Simulation summary

4H-SiC, carbon interstitial next to a scandium atom occupying a silicon lattice site (C$_{\mathrm{i}}$–Sc$_{\mathrm{Si}}$), on the quasi-cubic site of Si, net spin 0 μB at charge +3 and 1 μB at charge +2 / HISS (remark: the same atoms are lower as another defect; one charge is never the lowest (negative U); an unsure charge correction; this method missed its lab check) / transition level above valence band (+3/+2) 0.49 eV / transition level below conduction band (+3/+2) 3.19 eV